RbCo4Sb12 (rubidium cobalt antimonide) (Im-3, cubic) | r²SCAN+rVV10 | calculated band gap Eg 0.00 eV